{"compound": "non-crystalline Ga-Zn oxide of metal composition Ga:Zn = 1:1", "system": "O atom (bonded to 1 Ga and 3 Zn; 2.76 Å from the defect) at interstitial H (charge -1; as H on metal; nearest metals Zn at 1.7 Å, Zn at 1.7 Å, Zn at 2.8 Å, Zn at 3.1 Å and Ga at 3.2 Å)", "method": "HSE06 on r2SCAN geometries", "remark": "such values missed their lab check; a learned potential made the glass; usually not the lowest form at this charge", "NQCC C_Q for ¹⁷O [MHz]": 3.23}
{"compound": "amorphous Ga-Zn oxide (Ga:Zn = 5:1)", "system": "O atom (bonded to 3 Ga; 3.36 Å from the defect) at interstitial H (charge -1; as a hydroxyl; nearest metals Ga at 2.4 Å, Ga at 2.5 Å, Ga at 2.8 Å, Ga at 3.0 Å and Ga at 3.2 Å)", "method": "LAK on r2SCAN geometries", "remark": "such values missed their lab check; a learned potential made the glass; metals trap two of the electrons; includes a lasting rearrangement of the glass", "NQCC C_Q for ¹⁷O [MHz]": 5.23}
{"compound": "amorphous In-Ga oxide (In:Ga = 1:1)", "system": "O atom (bonded to 1 In and 2 Ga; 3.70 Å from the defect) at an O vacancy holding two H (charge +2; as one H on metal and a hydroxyl; the missing O was bonded to 3 In and 1 Ga; nearest metals In at 2.0 Å, In at 2.2 Å, Ga at 2.4 Å, In at 2.8 Å and In at 3.8 Å)", "method": "HSE06 on r2SCAN geometries", "remark": "such values missed their lab check; a learned potential made the glass", "NQCC C_Q for ¹⁷O [MHz]": 4.33}
{"compound": "non-crystalline In–Ga–Zn oxide with [In]:[Ga]:[Zn] = 4:1:1", "system": "O atom (bonded to 3 In and 1 Ga; 3.62 Å from the defect) at an O vacancy (charge 0; the missing O was bonded to 3 In and 1 Zn; nearest metals In at 1.9 Å, In at 2.2 Å, Zn at 2.5 Å, In at 2.6 Å and Ga at 3.2 Å)", "method": "LAK on r2SCAN geometries", "remark": "such values missed their lab check; a learned potential made the glass", "NQCC C_Q for ¹⁷O [MHz]": 2.44}
{"compound": "non-crystalline In–Ga–Zn oxide with [In]:[Ga]:[Zn] = 1:3:2", "system": "O atom (bonded to 1 In, 1 Ga and 2 Zn; 3.82 Å from the defect) at an O vacancy (charge 0; the missing O was bonded to 2 In, 1 Ga and 1 Zn; nearest metals In at 1.8 Å, Zn at 1.9 Å, In at 2.3 Å, Zn at 3.2 Å and Ga at 3.2 Å)", "method": "r²SCAN", "remark": "such values missed their lab check; a learned potential made the glass; includes a lasting rearrangement of the glass", "NQCC C_Q for ¹⁷O [MHz]": -2.32, "electric field gradient asymmetry parameter": 0.61}
{"compound": "amorphous InGaZnO4 (cooled at 270 K/ps)", "system": "O atom (bonded to 1 In and 2 Ga; 3.52 Å from the defect) at an O vacancy with one H 3.6 Å away (charge -1; as H on metal; the missing O was bonded to 2 In and 1 Ga; the metals nearest to the vacant site are Zn at 1.5 Å, In at 1.9 Å, Zn at 2.1 Å, Zn at 2.6 Å and Ga at 3.0 Å)", "method": "HSE06 on r2SCAN geometries", "remark": "such values missed their lab check; a learned potential made the glass; metals trap two of the electrons, and in HSE06 such forms are almost never as stable as charge +1; includes a lasting rearrangement of the glass", "NQCC C_Q for ¹⁷O [MHz]": 3.38}
{"compound": "amorphous Ga-Zn oxide (Ga:Zn = 1:5)", "system": "O atom (bonded to 1 Ga and 2 Zn at 1.84 to 1.96 Å) (the higher in coupling of 2 such), defect-free, quenched sample 4", "method": "r2SCAN with semicore states", "remark": "such values missed their lab check; a learned potential made the glass", "NQCC C_Q for ¹⁷O [MHz]": 5.59}
{"compound": "amorphous In-Ga-Zn oxide (In:Ga:Zn = 2:1:1)", "system": "O atom (bonded to 4 In; 3.28 Å from the defect) at interstitial H (charge -1; as a hydroxyl; nearest metals In at 2.4 Å, Ga at 2.5 Å, In at 2.8 Å, In at 2.8 Å and In at 3.2 Å)", "method": "HSE06 on r2SCAN geometries", "remark": "such values missed their lab check; a learned potential made the glass; it may ionize in a larger cell; metals trap two of the electrons, and in HSE06 such forms are almost never as stable as charge +1; includes a lasting rearrangement of the glass", "NQCC C_Q for ¹⁷O [MHz]": -3.12}
{"compound": "non-crystalline In–Ga–Zn oxide with [In]:[Ga]:[Zn] = 1:4:1", "system": "O atom (bonded to 1 In, 1 Ga and 1 Zn; 2.52 Å from the defect) at an O vacancy (charge +2; the missing O was bonded to 2 In and 1 Ga; nearest metals In at 2.3 Å, Ga at 2.7 Å, In at 2.8 Å, Ga at 3.1 Å and Ga at 3.3 Å)", "method": "HSE06 on r2SCAN geometries", "remark": "such values missed their lab check; a learned potential made the glass; the sign means little, as η is near 1", "NQCC C_Q for ¹⁷O [MHz]": 4.65}
{"compound": "amorphous In-Zn oxide (In:Zn = 5:1)", "system": "O atom (bonded to 3 In; 3.19 Å from the defect) at interstitial H (charge -1; as H on metal; nearest metals In at 1.9 Å, In at 2.0 Å, In at 2.9 Å, In at 3.1 Å and In at 3.3 Å)", "method": "r²SCAN", "remark": "such values missed their lab check; a learned potential made the glass; usually not the lowest form at this charge; includes a lasting rearrangement of the glass", "NQCC C_Q for ¹⁷O [MHz]": 5.15, "electric field gradient asymmetry parameter": 0.39}
{"compound": "non-crystalline In-Zn oxide of metal composition In:Zn = 2:1", "system": "O atom (neighbours Zn at 1.88 Å (which has 4 O), In at 2.09 Å (5 O), In at 2.13 Å (6 O); 3.49 Å from the defect) at an O vacancy (charge +2; the missing O was bonded to 3 In; nearest metals In at 2.1 Å, In at 2.5 Å, In at 2.8 Å, Zn at 3.0 Å and Zn at 3.3 Å)", "method": "HSE06 on r2SCAN geometries", "remark": "such values missed their lab check; a learned potential made the glass; includes a lasting rearrangement of the glass", "NQCC C_Q for ¹⁷O [MHz]": 5.47, "electric field gradient asymmetry parameter": 0.36}
{"compound": "non-crystalline In-Ga oxide of metal composition In:Ga = 3:1", "system": "O atom (bonded to 3 In and 1 Ga at 1.87 to 2.46 Å), defect-free, quenched sample 7", "method": "r2SCAN with semicore states", "remark": "such values missed their lab check; a learned potential made the glass; the sign means little, as η is near 1", "NQCC C_Q for ¹⁷O [MHz]": -2.59}
{"compound": "amorphous In-Ga-Zn oxide (In:Ga:Zn = 3:1:1)", "system": "O atom (bonded to 2 In and 2 Ga at 1.85 to 2.45 Å), defect-free, quenched sample 5", "method": "r2SCAN with semicore states", "remark": "such values missed their lab check; a learned potential made the glass; the sign means little, as η is near 1", "NQCC C_Q for ¹⁷O [MHz]": -2.93}
{"compound": "non-crystalline Ga-Zn oxide of metal composition Ga:Zn = 2:1", "system": "O atom (bonded to 2 Ga and 1 Zn; 3.05 Å from the defect) at an O vacancy holding one H (charge +1; as H on metal; the missing O was bonded to 2 Ga and 2 Zn; nearest metals Zn at 1.9 Å, Ga at 1.9 Å, Zn at 2.4 Å, Ga at 2.4 Å and Zn at 3.4 Å)", "method": "HSE06 on r2SCAN geometries", "remark": "such values missed their lab check; a learned potential made the glass", "NQCC C_Q for ¹⁷O [MHz]": 5.48}
{"compound": "non-crystalline In–Ga–Zn oxide with [In]:[Ga]:[Zn] = 5:1:3", "system": "O atom (bonded to 2 In and 1 Zn; 2.90 Å from the defect) at an O vacancy with one H 2.5 Å away (charge -1; as H on metal; the missing O was bonded to 2 In, 1 Ga and 1 Zn; the metals nearest to the vacant site are In at 1.8 Å, In at 1.9 Å, In at 2.7 Å, In at 3.3 Å and Ga at 3.6 Å)", "method": "HSE06 on r2SCAN geometries", "remark": "such values missed their lab check; a learned potential made the glass; it may ionize in a larger cell; metals trap two of the electrons, and in HSE06 such forms are almost never as stable as charge +1", "NQCC C_Q for ¹⁷O [MHz]": 3.60}
{"compound": "non-crystalline Ga-Zn oxide of metal composition Ga:Zn = 1:2", "system": "O atom (bonded to 1 Ga and 2 Zn; 1.72 Å from the defect) at interstitial H (charge -1; as a hydroxyl; nearest metals Ga at 2.4 Å, Ga at 2.5 Å, Zn at 2.8 Å, Ga at 2.8 Å and Zn at 3.3 Å)", "method": "LAK on r2SCAN geometries", "remark": "such values missed their lab check; a learned potential made the glass; it may ionize in a larger cell; metals trap two of the electrons, and in HSE06 such forms are almost never as stable as charge +1; includes a lasting rearrangement of the glass; the sign means little, as η is near 1", "NQCC C_Q for ¹⁷O [MHz]": -2.62}
{"compound": "non-crystalline In–Ga–Zn oxide with [In]:[Ga]:[Zn] = 1:1:2", "system": "O atom (bonded to 4 Zn; 3.47 Å from the defect) at an O vacancy holding two H (charge 0; as two H on metals; the missing O was bonded to 2 In and 2 Zn; nearest metals Zn at 1.8 Å, In at 2.2 Å, In at 2.4 Å, Zn at 2.6 Å and Ga at 3.3 Å)", "method": "r²SCAN", "remark": "such values missed their lab check; a learned potential made the glass", "NQCC C_Q for ¹⁷O [MHz]": -1.85, "electric field gradient asymmetry parameter": 0.58}
{"compound": "non-crystalline In–Ga–Zn oxide with [In]:[Ga]:[Zn] = 3:2:1", "system": "O atom (bonded to 3 In; 3.76 Å from the defect) at an O vacancy holding one H (charge -1; as H on metal; the missing O was bonded to 1 In, 2 Ga and 1 Zn; nearest metals Ga at 1.8 Å, In at 1.9 Å, Ga at 2.3 Å, Zn at 2.3 Å and Ga at 3.5 Å)", "method": "r²SCAN", "remark": "such values missed their lab check; a learned potential made the glass; metals trap two of the electrons, and in HSE06 such forms are almost never as stable as charge +1", "NQCC C_Q for ¹⁷O [MHz]": -4.67, "electric field gradient asymmetry parameter": 0.63}
{"compound": "non-crystalline In-Zn oxide of metal composition In:Zn = 1:2", "system": "O atom (bonded to 1 In and 3 Zn; 3.43 Å from the defect) at interstitial H (charge -1; as a hydroxyl; nearest metals Zn at 2.5 Å, Zn at 2.7 Å, In at 2.8 Å, Zn at 2.8 Å and In at 3.1 Å)", "method": "r²SCAN", "remark": "such values missed their lab check; a learned potential made the glass; it may ionize in a larger cell; metals trap two of the electrons, and in HSE06 such forms are almost never as stable as charge +1; includes a lasting rearrangement of the glass", "NQCC C_Q for ¹⁷O [MHz]": -1.21, "electric field gradient asymmetry parameter": 0.46}
{"compound": "non-crystalline In–Ga–Zn oxide with [In]:[Ga]:[Zn] = 2:3:1", "system": "O atom (bonded to 1 In and 2 Ga; 3.09 Å from the defect) at an O vacancy holding one H (charge +1; as H on metal; the missing O was bonded to 3 In; nearest metals In at 2.0 Å, In at 2.1 Å, In at 2.4 Å, Ga at 3.1 Å and Zn at 3.3 Å)", "method": "r²SCAN", "remark": "such values missed their lab check; a learned potential made the glass", "NQCC C_Q for ¹⁷O [MHz]": 5.93, "electric field gradient asymmetry parameter": 0.14}
{"compound": "non-crystalline In–Ga–Zn oxide with [In]:[Ga]:[Zn] = 2:1:2", "system": "O atom (bonded to 1 In and 2 Zn; 2.83 Å from the defect) at an O vacancy holding one H (charge -1; as H on metal; the missing O was bonded to 2 In and 1 Ga; nearest metals Ga at 1.6 Å, In at 1.6 Å, In at 2.8 Å, Ga at 3.2 Å and Zn at 3.5 Å)", "method": "r²SCAN", "remark": "such values missed their lab check; a learned potential made the glass; it may ionize in a larger cell; metals trap two of the electrons, and in HSE06 such forms are almost never as stable as charge +1", "NQCC C_Q for ¹⁷O [MHz]": -3.20, "electric field gradient asymmetry parameter": 0.75}
{"compound": "amorphous In-Ga-Zn oxide (In:Ga:Zn = 2:1:3)", "system": "O atom (bonded to 1 Ga and 3 Zn; 3.39 Å from the defect) at an O vacancy (charge +2; the missing O was bonded to 2 In and 1 Zn; nearest metals In at 2.3 Å, In at 2.5 Å, Zn at 2.8 Å, Ga at 2.9 Å and Ga at 3.0 Å)", "method": "LAK on r2SCAN geometries", "remark": "such values missed their lab check; a learned potential made the glass", "NQCC C_Q for ¹⁷O [MHz]": -2.96}
{"compound": "amorphous In-Ga oxide (In:Ga = 1:2)", "system": "O atom (bonded to 1 In and 2 Ga at 1.83 to 2.15 Å), defect-free, quenched sample 3", "method": "r2SCAN with semicore states", "remark": "such values missed their lab check; a learned potential made the glass", "NQCC C_Q for ¹⁷O [MHz]": 5.95}
{"compound": "non-crystalline In–Ga–Zn oxide with [In]:[Ga]:[Zn] = 1:3:6", "system": "O atom (bonded to 2 In and 1 Zn; to 2 In and 2 Zn without the defect; 1.97 Å from the defect) at an O vacancy (charge +2; the missing O was bonded to 3 In and 1 Zn; nearest metals Zn at 2.4 Å, In at 2.4 Å, In at 2.5 Å, In at 2.7 Å and In at 2.9 Å)", "method": "HSE06 on r2SCAN geometries", "remark": "such values missed their lab check; a learned potential made the glass; includes a lasting rearrangement of the glass", "NQCC C_Q for ¹⁷O [MHz]": 3.96}
{"compound": "non-crystalline In-Ga oxide of metal composition In:Ga = 1:5", "system": "O atom (bonded to 1 In and 2 Ga; 3.11 Å from the defect) at an O vacancy holding one H (charge -1; as H on metal; the missing O was bonded to 1 In and 2 Ga; nearest metals Ga at 1.6 Å, Ga at 2.0 Å, In at 2.2 Å, Ga at 3.3 Å and Ga at 3.3 Å)", "method": "LAK on r2SCAN geometries", "remark": "such values missed their lab check; a learned potential made the glass; metals trap two of the electrons, and in HSE06 such forms are almost never as stable as charge +1", "NQCC C_Q for ¹⁷O [MHz]": -5.09}
{"compound": "Ga2O3 in the amorphous phase", "system": "O atom (bonded to 3 Ga; 3.86 Å from the defect) at an O vacancy holding two H (charge 0; as two H on metals; the missing O was bonded to 3 Ga; nearest metals Ga at 1.7 Å, Ga at 2.1 Å, Ga at 2.9 Å, Ga at 3.2 Å and Ga at 3.5 Å)", "method": "LAK on r2SCAN geometries", "remark": "such values missed their lab check; a learned potential made the glass", "NQCC C_Q for ¹⁷O [MHz]": 4.87}
{"compound": "non-crystalline In–Ga–Zn oxide with [In]:[Ga]:[Zn] = 1:2:1", "system": "O atom (bonded to 1 Ga and 2 Zn; to 1 In, 1 Ga and 2 Zn without the defect; 3.08 Å from the defect) at an O vacancy (charge 0; the missing O was bonded to 1 In, 1 Ga and 1 Zn; nearest metals Ga at 1.7 Å, In at 1.8 Å, Zn at 1.9 Å, Ga at 3.7 Å and In at 4.0 Å)", "method": "LAK on r2SCAN geometries", "remark": "such values missed their lab check; a learned potential made the glass", "NQCC C_Q for ¹⁷O [MHz]": 4.61}
{"compound": "amorphous In-Ga-Zn oxide (In:Ga:Zn = 5:1:6)", "system": "O atom (bonded to 2 In and 1 Zn at 1.91 to 2.12 Å), defect-free, quenched sample 7", "method": "r2SCAN with semicore states", "remark": "such values missed their lab check; a learned potential made the glass", "NQCC C_Q for ¹⁷O [MHz]": 5.31}
{"compound": "non-crystalline In-Ga oxide of metal composition In:Ga = 2:1", "system": "O atom (bonded to 4 In; 3.42 Å from the defect) at interstitial H (charge -1; as a hydroxyl; nearest metals In at 2.5 Å, In at 2.7 Å, In at 2.7 Å, In at 2.7 Å and In at 2.8 Å)", "method": "r²SCAN", "remark": "such values missed their lab check; a learned potential made the glass; metals trap two of the electrons, and in HSE06 such forms are almost never as stable as charge +1; includes a lasting rearrangement of the glass", "NQCC C_Q for ¹⁷O [MHz]": 2.37, "electric field gradient asymmetry parameter": 0.49}
{"compound": "non-crystalline In–Ga–Zn oxide with [In]:[Ga]:[Zn] = 10:1:1", "system": "O atom (bonded to 3 In and 1 Zn; 2.92 Å from the defect) at an O vacancy holding one H (charge -1; as H on metal; the missing O was bonded to 3 In and 1 Zn; nearest metals In at 2.1 Å, In at 2.1 Å, Zn at 2.2 Å, In at 2.6 Å and Zn at 3.7 Å)", "method": "r²SCAN", "remark": "such values missed their lab check; a learned potential made the glass; it may ionize in a larger cell; metals trap two of the electrons, and in HSE06 such forms are almost never as stable as charge +1", "NQCC C_Q for ¹⁷O [MHz]": 2.75, "electric field gradient asymmetry parameter": 0.21}
{"compound": "In2O3 in the amorphous phase", "system": "O atom (bonded to 4 In; 3.82 Å from the defect) at interstitial H (charge -1; as a hydroxyl; nearest metals In at 2.6 Å, In at 2.7 Å, In at 2.7 Å, In at 2.9 Å and In at 2.9 Å)", "method": "LAK on r2SCAN geometries", "remark": "such values missed their lab check; a learned potential made the glass; metals trap two of the electrons, and in HSE06 such forms are almost never as stable as charge +1; includes a lasting rearrangement of the glass", "NQCC C_Q for ¹⁷O [MHz]": -1.19}